According to DFT (PBE), the (100) facet of t-HfO2 (3.6 Å thin film) has an electron affinity of 2.14 eV. As measured, HfO2 (phase not stated) has an electron affinity of 2.7 eV.

According to GLLB-SC, Zn4ZrSnSiGeN8 (P1, #1) has a hole eff. mass (directional harmonic avg.) of 0.669 m₀.